NaZnN [I4/mmm] was studied in r²SCAN+rVV10, where its bulk modulus equals 47 GPa. Within r2SCAN, Ti2FeCo3Si2 [Pn-3m] is found to have a bulk modulus of 223 GPa. WMoO6 [P3] was studied in r2SCAN, where its bulk modulus equals 47 GPa. Hg4Cd5ZnTe2S8 [C2] was studied in r²SCAN+rVV10, where its bulk modulus equals 58 GPa.